Computed values

Formula  Space group  System  Method  Remark  Quadrupole coupling eQVzz/h of ²⁷Al [MHz]
α-Al₂O₃  R3̄c, rhombohedral  N_O-Hf_Al pair, charge +1, spin 1/2, about C1 symmetry, nucleus: Al with 5 O at 1.81 to 2.04 Å and 1 N at 1.93 Å, 1.93 Å from the atom with the most spin  DD-PBE0 on HSE06 geometries  the sign means little, as η is near 1  4.32
wurtzite AlN  P63mc  Si on Al's site next to Zr on Al's site, charge 0, spin 1, about C1 symmetry, nucleus: Al with 4 N at 1.84 to 1.91 Å, 3.19 Å from the atom with the most spin  DD-PBE0 on HSE06 geometries  the sign means little, as η is near 1  3.31